Computed values

## monoclinic Ta2Nb3C4 [C2/m]
DFT-r2SCAN results
volume-normalised absorption cross-section of a small spherical particle in water over 400–700 nm: 13 μm²/μm³
volume-normalised absorption cross-section of a small spherical particle in water over 700–1350 nm: 4.6 μm²/μm³

## tetragonal Sr4RhAu [P4/mmm]
DFT-r2SCAN results
volume-normalised absorption cross-section of a small spherical particle in water over 400–700 nm: 41 μm²/μm³
volume-normalised absorption cross-section of a small spherical particle in water over 700–1350 nm: 5.6 μm²/μm³

## orthorhombic Sr2NiPdGa4 [Amm2]
DFT-r2SCAN results
volume-normalised absorption cross-section of a small spherical particle in water over 400–700 nm: 24 μm²/μm³
volume-normalised absorption cross-section of a small spherical particle in water over 700–1350 nm: 5.6 μm²/μm³

## orthorhombic La3AgZn3 [Imm2]
DFT-r2SCAN results
volume-normalised absorption cross-section of a small spherical particle in water over 400–700 nm: 26 μm²/μm³
volume-normalised absorption cross-section of a small spherical particle in water over 700–1350 nm: 4.0 μm²/μm³

## orthorhombic Sr3Ag2Sb3 [Cmcm]
r2SCAN+rVV10 results
volume-normalised absorption cross-section of a small spherical particle in water over 400–700 nm: 10 μm²/μm³
volume-normalised absorption cross-section of a small spherical particle in water over 700–1350 nm: 4.6 μm²/μm³

## tetragonal HfNiPdZn [I-4m2]
DFT-r2SCAN results
volume-normalised absorption cross-section of a small spherical particle in water over 400–700 nm: 13 μm²/μm³
volume-normalised absorption cross-section of a small spherical particle in water over 700–1350 nm: 4.2 μm²/μm³

## tetragonal YRh2PdB [P4/mmm]
DFT-r2SCAN results
volume-normalised absorption cross-section of a small spherical particle in water over 400–700 nm: 12 μm²/μm³
volume-normalised absorption cross-section of a small spherical particle in water over 700–1350 nm: 2.5 μm²/μm³

## triclinic LaNiC [P-1]
DFT-r2SCAN results
volume-normalised absorption cross-section of a small spherical particle in water over 400–700 nm: 16 μm²/μm³
volume-normalised absorption cross-section of a small spherical particle in water over 700–1350 nm: 6.2 μm²/μm³

## Y2Rh3PdIn2 [P3m1]
DFT-r2SCAN results
volume-normalised absorption cross-section of a small spherical particle in water over 400–700 nm: 19 μm²/μm³
volume-normalised absorption cross-section of a small spherical particle in water over 700–1350 nm: 5.5 μm²/μm³

## orthorhombic Cu8AuZn4 [Pmm2]
DFT-r2SCAN results
volume-normalised absorption cross-section of a small spherical particle in water over 400–700 nm: 23 μm²/μm³
volume-normalised absorption cross-section of a small spherical particle in water over 700–1350 nm: 2.0 μm²/μm³

## ZrPdAgZn [F-43m]
DFT-r2SCAN results
volume-normalised absorption cross-section of a small spherical particle in water over 400–700 nm: 18 μm²/μm³
volume-normalised absorption cross-section of a small spherical particle in water over 700–1350 nm: 8.6 μm²/μm³

## orthorhombic TiRh3Zn2 [Cmmm]
DFT-r2SCAN results
volume-normalised absorption cross-section of a small spherical particle in water over 400–700 nm: 9.4 μm²/μm³
volume-normalised absorption cross-section of a small spherical particle in water over 700–1350 nm: 5.0 μm²/μm³